{"compound": "Cs2Ga2As2O (110)", "space_group": "C2/m", "system": "3.8 Å thin film", "method": "HISS+SOC", "EA [eV]": 1.40}
{"compound": "Ag2SnSTe2 (100)", "space_group": "Cmc2_1", "system": "19.9 Å thin film", "method": "TASK", "EA [eV]": 4.25}
{"compound": "CsRb4I5", "space_group": "R-3m", "system": "(11-20) surface, 5.2 Å film", "method": "PBEsol", "EA [eV]": 1.67}
{"compound": "Al3B2As5 (100)", "space_group": "I-4m2", "system": "7.4 Å thin film", "method": "HISS", "EA [eV]": 4.25}
{"compound": "RbKNaSb (110)", "space_group": "F-43m", "system": "14.4 Å thin film", "method": "HISS", "EA [eV]": 1.46}
{"compound": "Si (silicon)", "space_group": "P2_1/m", "system": "(010) surface plane, H-terminated 11.5 Å slab", "method": "HSE06", "EA [eV]": 3.14}
{"compound": "β-SrHN (110)", "system": "10.4 Å thin film", "method": "SG4", "EA [eV]": 1.35}
{"compound": "CoAsO4 (110)", "space_group": "Imma", "system": "6.0 Å thin film", "method": "HSE12", "EA [eV]": 4.01}